DFT-r2SCAN run on aluminium nitride (AlN) (space group #186), ordered alloy with As substituting for 1 of 8 N atoms, wurtzite structure, neutral Al8N7As cell of symmetry P3m1, in shear on (10-10) along [-12-10], other stresses relaxed finished: strain normal to the plane (at 17.5% shear strain) = 2.3 %, strain normal to the plane (at 19.2% shear strain) = 2.6 %, strain normal to the plane (at 21% shear strain) = 3.0 %, strain normal to the plane (at 24.5% shear strain) = 3.5 %, strain normal to the plane (at 28% shear strain) = 4.0 %
DFT-r2SCAN run on BaTiO3 (space group P4mm), tetragonal perovskite structure, in shear on (010) along [100], other stresses relaxed (remark: in r2SCAN the structure is unstable, or nearly so, even before it's strained) finished: strain normal to the plane (at 1.4% shear strain) = 0.0 %, strain normal to the plane (at 3.5% shear strain) = 0.1 %, strain normal to the plane (at 7% shear strain) = 0.3 %, strain normal to the plane (at 10.5% shear strain) = 0.8 %, strain normal to the plane (at 14% shear strain) = 1.5 %, strain normal to the plane (at 17.5% shear strain) = 2.7 %
DFT-r2SCAN run on tungsten silicide (WSi2) (space group #139), C11b structure, in biaxial tension in (100), equal strains in the plane, free along its normal finished: strain normal to the plane (at 0.8% biaxial strain) = -0.4 %, strain normal to the plane (at 2% biaxial strain) = -0.9 %, strain normal to the plane (at 4% biaxial strain) = -1.8 %, strain normal to the plane (at 6% biaxial strain) = -2.7 %, strain normal to the plane (at 8% biaxial strain) = -3.7 %
DFT-r2SCAN run on gallium(III) arsenide (GaAs) (space group #216), ordered alloy with Be substituting for 1 of 8 Ga atoms, neutral Ga7BeAs8 cell of symmetry F-43m, in shear on (111) along [11-2], other stresses relaxed finished: strain normal to the plane (at 42% shear strain) = -1.1 %, strain normal to the plane (at 45.5% shear strain) = -1.5 %
DFT-r2SCAN run on TiSi2 (space group Fddd), C54 structure, axes b < a < c, in shear on (011) along [0-11], other stresses relaxed finished: strain normal to the plane (at 1.4% shear strain) = 0.0 %, strain normal to the plane (at 3.5% shear strain) = 0.1 %, strain normal to the plane (at 7% shear strain) = 0.5 %, strain normal to the plane (at 10.5% shear strain) = 1.0 %, strain normal to the plane (at 14% shear strain) = 1.6 %, strain normal to the plane (at 17.5% shear strain) = 2.4 %
DFT-r2SCAN run on tantalum metal (Ta) (space group #229), in biaxial tension in (100), equal strains in the plane, free along its normal finished: strain normal to the plane (at 0.8% biaxial strain) = -1.0 %, strain normal to the plane (at 2% biaxial strain) = -2.4 %, strain normal to the plane (at 3% biaxial strain) = -3.6 %, strain normal to the plane (at 3.5% biaxial strain) = -4.3 %, strain normal to the plane (at 3.8% biaxial strain) = -4.8 %, strain normal to the plane (at 4% biaxial strain) = -5.3 %
DFT-r2SCAN run on aluminium (Al) (space group #225), in biaxial tension in (110), equal strains in the plane, free along its normal (remark: past the first instability in r2SCAN) finished: strain normal to the plane (at 14% biaxial strain) = -6.5 %, strain normal to the plane (at 16% biaxial strain) = -7.1 %, strain normal to the plane (at 18% biaxial strain) = -7.6 %, strain normal to the plane (at 20% biaxial strain) = -8.1 %, strain normal to the plane (at 22% biaxial strain) = -8.6 %
DFT-r2SCAN run on elemental silicon (Si) (space group #227), ordered alloy with Te substituting for 1 of 16 Si atoms, neutral Si15Te cell of symmetry F-43m, in shear on (111) along [11-2], other stresses relaxed finished: strain normal to the plane (at 17.5% shear strain) = 1.0 %, strain normal to the plane (at 21% shear strain) = 1.1 %, strain normal to the plane (at 24.5% shear strain) = 1.1 %, strain normal to the plane (at 28% shear strain) = 0.8 %, strain normal to the plane (at 31.5% shear strain) = 0.5 %, strain normal to the plane (at 35% shear strain) = 0.1 %